DFT results

single gas-phase pair of neutral Nb and Ta atoms, lowest unrestricted SCF solution located
functional: scalar-relativistic LDA
remark: unlike r2SCAN's
net number of unpaired spins (1.6 Å apart): 0.00
net number of unpaired spins (2 Å apart): 2

single gas-phase pair of neutral Sb and Cs atoms, lowest unrestricted SCF solution located
functional: scalar-relativistic r2SCAN
net number of unpaired spins (3 Å apart): 2